First-principles data

crystal; symmetry; system; functional; remark; result
Ge1 Rb4 Si2 Sn1; I-4; -; r2SCAN+rVV10; -; bulk modulus 17 GPa
Ag1 Ba2 O3; Immm; -; r2SCAN+rVV10; -; "shear modulus 41 GPa; Young's modulus 107 GPa"
Al2 Mo1 O6; P42/mnm; -; r2SCAN; -; bulk modulus 234 GPa
FeW4(N2)2(N3)22Br; P1; -; r2SCAN+rVV10; -; bulk modulus 13 GPa
Ti3Au2B4; P-3m1; -; r2SCAN; -; "density 9.30 g/cm³; energy above competing phases 77 meV/atom; cohesive energy 5.90 eV/atom; states at Fermi level 0.34 per eV per atom"
As16 Ca1 Mg7 Si8; P1; -; r2SCAN; -; "density 3.56 g/cm³; energy above competing phases 35 meV/atom; cohesive energy 3.47 eV/atom"
Cs3 F6 La1; Ia-3; -; r2SCAN+rVV10; -; bulk modulus 26 GPa
Si16BC14N; I-42m; -; the study of doping limits (r2SCAN, against HSE06's band edges); -; "p-type doping limit above the valence-band top 1.98 eV; n-type doping limit below the conduction-band bottom 0.30 eV; lower doping limit 0.30 eV"
Ge1 Si7; Pbam; -; r2SCAN+rVV10; -; net magnetic moment 0.00 μB/atom
Be4 Hf10 Hg1 Si8 Ta2 Te4; C2/m; -; r2SCAN+rVV10; with spin-orbit coupling; energy above competing phases 61 meV/atom
Ag3 Pd1; I4/mmm; (112) facet; r2SCAN; -; surface energy 1.04 J/m2
TlV4Se6S2; Cm; -; r2SCAN; -; "density 4.87 g/cm³; energy above competing phases 25 meV/atom; cohesive energy 4.11 eV/atom; states at Fermi level 0.10 per eV per atom"